DFT results

Q: What does DD-PBE0 on HSE06 geometries give for the (Ga_Ti + V_O) complex in rutile titanium dioxide (space group P4_2/mnm) (charge 0, spin 1/2, about C1 symmetry, nucleus: Ti with 6 O at 1.86 to 2.03 Å, 2.83 Å from the atom with the most spin) (remark: hardly checked against measurements for such a metal; the defect's images may have set the spin's place; the orbital term is left out, and may be large)?
A: The ⁴⁷Ti anisotropic hyperfine coupling b (A∥ = a + 2b) is -1.58 MHz.